| Crystal | Symmetry | Case | Theory | Remark | Result |
|---|---|---|---|---|---|
| carbon | Fd-3m, #227 | in shear on (111) along [-1-12], other stresses relaxed | RPBE | the same calculation in r2SCAN missed its lab check; the crystal gives way abruptly | ideal shear strength (first maximum of the true stress) 125.8 GPa |
| aluminum nitride | P63mc, #186 | ordered alloy with Sc substituting for 1 of 4 Al atoms, wurtzite structure, neutral Al3ScN4 cell of symmetry P3m1, Sc fills whole (0001) planes, in shear on (10-10) along [-12-10], other stresses relaxed | r2SCAN meta-GGA | not checked against measurements; earlier instabilities weren't tested | ideal shear strength (first maximum of the true stress) 13.9 GPa; engineering shear strain γm corresponding to the stress maximum 21 %; Δτ_ideal/τ_ideal(pure host) -30.3 % |
| GaAs | F-43m | under a constant hydrostatic pressure of 4 GPa, in shear on (111) along [11-2], other stresses relaxed, stress and strain counted from the hydrostatic state | HSE06 on r²SCAN geometries | not checked against measurements; a rough estimate, from a coarse k-mesh | τ_ideal (est. at r2SCAN γ_peak) 6.19 GPa |
| GaN | P63mc | wurtzite structure, under a constant hydrostatic tension of 2 GPa, in shear on (0001) along [1-100], other stresses relaxed, stress and strain counted from the hydrostatic state | HSE06 on r²SCAN geometries | not checked against measurements | τ_ideal (est. at r2SCAN γ_peak) 22.0 GPa |
| silicon | Fd-3m, #227 | ordered alloy with Bi substituting for 1 of 16 Si atoms, neutral Si15Bi cell of symmetry F-43m, in shear on (111) along [11-2], other stresses relaxed | DFT (PBEsol) | not checked against measurements; another distortion may set in much earlier; earlier instabilities weren't tested | ideal shear strength (first maximum of the true stress) 5.09 GPa; engineering shear strain γm corresponding to the stress maximum 28 %; Δτ_ideal/τ_ideal(pure host) -24.0 % |
| lithium tantalate | R3c, #161 | LiNbO3-type structure, in shear on (01-12) along [0-111], other stresses relaxed | r2SCAN meta-GGA | this method missed its lab check | ideal shear strength (first maximum of the true stress) 13.9 GPa; theoretical shear strength normalised by the shear modulus 0.159 |